Calculated properties

According to PBEsol, Ni2MnCu [C2/c] (remark: not the ground state; doubtful: the cell and its end members may not have kept one structure) has an excess enthalpy over a mechanical mixture of Pmmn NiCu and Pmmn NiMn of 38.79 meV atom⁻¹.